Simulation summary

| formula | symmetry | system | functional | result | experiment |
|---|---|---|---|---|---|
| tetragonal Li2InAlS4 (100) | I-4, tetragonal | - | DFT-r2SCAN | surface energy per unit area 0.80 J m⁻² | - |
| rock-salt nickel(II) oxide | - | u: 6.0, double counting: following, bands: r2scan, kelvin: 600 | r²SCAN+DMFT at 600 K with U = 6 eV, paramagnetic | gap in the paramagnetic DMFT spectral function 3.7 eV; largest long-time local moment (z component, paramagnetic DMFT) 1.84 μB; largest instantaneous local magnetic moment along one axis from DMFT 1.88 μB | NiO (rock salt, Fm-3m): band gap 3.7 eV |
| rhombohedral Ag6NiF12 (11-20) | R-3, rhombohedral | - | DFT-r2SCAN | electron work function 6.44 eV | - |
| TiGeF6 | Fm-3m | - | DFT-r2SCAN | magnetization M 0.00 Bohr magnetons per atom | - |